First-principles data

r²SCAN+SOC predicts that Ag7Zn2Ga2 intermetallic (Imm2) (remark: doubtful: it includes the strain energy of another functional's geometry) has a formation energy of 0.02 eV per atom. DFT-PBEsol predicts that tin germanide (Sn5Ge7) (Cm) has a density of states within about 0.4 eV of the Fermi level of 0.106 states/eV per atom, a shear modulus (Hill average) of 32.12 GPa, a Young's modulus (Hill average) of 80.53 GPa, a Poisson's ratio (Hill average) of 0.254 and a Vickers hardness (empirical estimate) of 4.850 GPa. DFT-PBEsol predicts that S substituting for O in La3O4At (P4/mmm) (1 in 16) has a calculated widest gap near the Fermi level of 2.103 eV and a calculated gap between filled and empty levels of 2.103 eV. DFT-PBEsol predicts that the (100) face of Ta2AuAl intermetallic (I4/mmm) (9.7 Å thick film) has a surface energy of 2.42 J/m². DFT-HSE06 gives a neutral vacancy on the lanthanum sublattice in LaRh3Ga2 intermetallic (P6/mmm) (simulation box of 36 atoms) a density of states within about 0.4 eV of the Fermi level of 0.373 states/eV per atom. HISS gives the (110) face of platinum palladium telluride (PtPdTe4) (C2/m) (4.0 Å thick film) (remark: doubtful: it includes the strain energy of another functional's geometry) a surface energy of 0.48 J/m². DFT-HSE06 gives ordered Cd0.6Hg0.2Zn0.2S (11-20) (R3m) (4.1 Å thick film) an electron affinity of 3.59 eV. MACE-MPA-0 (machine-learned potential) predicts that Sc2CoGa (Fm-3m) (remark: not the ground state) has a shear modulus (Hill average) of 48.35 GPa, a Young's modulus (Hill average) of 123.9 GPa, an elastic constant C11 of 151.4 GPa, an elastic constant C12 of 65.82 GPa, an elastic constant C44 of 52.44 GPa and a Poisson's ratio (Hill average) of 0.281. DFT (LDA) gives substitutional indium on the aluminum site (next to 6 Al, 3 Co, 2 Ni and 3 Rh) in RhCoNiAl3 intermetallic (P3m1) (doped with 5.56% indium) a density of states within about 0.4 eV of the Fermi level of 0.595 states/eV per atom and a largest spin moment on one atom of 0.001 μB. BEEF-vdW predicts that MnNi14As (P4/mmm) has a density of states within about 0.4 eV of the Fermi level of 1.318 states/eV per atom, a spin polarisation near the Fermi level of -45.58 % and a largest spin moment on one atom of 3.290 μB. DFT-PBEsol predicts that substitutional lanthanum on the erbium site in double perovskite ErNaCs2Cl6 (1 of 4 replaced) (remark: doubtful: the cells may be in different spin or electronic states, so their differences needn't come from the stated change) has a density of states within about 0.4 eV of the Fermi level of 0.310 states/eV per atom. r²SCAN+D3(BJ)-ATM gives a neutral vacancy on the gold sublattice in strontium gold bismuth oxide (Sr2AuBiO6) (C2/m) (50-atom simulation cell, with respect to the elemental phases) a formation energy of 5.39 eV.